SiO2(101) surface (α-cristobalite) bearing 4.9 OH/nm² as single silanols, reaction O-H* + HfBr4 → O-HfBr3* + HBr (first ligand exchange), 1.63 nm² surface cell by RPBE//r2SCAN+rVV10 (remark: not checked against measurements) -> reactant adsorption energy (negative if bound) 0.37 eV, overall reaction energy, from separated reactants to separated products 0.20 eV, ΔE_rxn from the separated reactants to the separated products, at the most favourable site found 0.23 eV, E(adsorbed products) − E(separated reactants), before desorption 0.19 eV, energy of desorption of the gaseous product 0.01 eV
Si0.5Ge0.5(100)-(2×1), with one H on each dimer atom, etch step (*GeH)(*Si)2SiF + HF(g) → (*GeH)(*Si)SiF2 + *SiH (HF breaking the Si-Si back bond), at the Si that starts bonded to F at 1.62, Si at 2.35, Si at 2.36 and Ge at 2.46 Å, whose 2.36 Å bond breaks, 1.22 nm² cell by rev-vdW-DF2//r2SCAN+rVV10 (remark: not checked against measurements; one random arrangement of the alloy) -> E_ads of the reactant (negative if bound) -0.35 eV, E(product) − E(separated reactants) -0.84 eV
Si(100)-(2×1), with one F on each dimer atom, etch step (*Ge)2(*GeF)SiF + HF(g) → (*Ge)2SiF2 + *GeHF (HF breaking the Si-Ge dimer bond; Ge in place of three of the site's Si neighbours), 1.18 nm² cell by rev-vdW-DF2//r2SCAN+rVV10 (remark: not checked against measurements) -> reactant adsorption energy before reaction (negative means binding) -0.38 eV, E(product) − E(separated reactants) -1.44 eV
OH-covered a-HfO2 with 6.7 OH nm⁻², reaction O-H* + AlCl3 → O-AlCl2* + HCl (first ligand exchange), 1.19 nm² surface cell by r2SCAN+rVV10 (remark: not checked against measurements; a more strongly bound state lies off this path; one patch of a glass that a learned potential made) -> reactant adsorption energy (negative if bound) -2.78 eV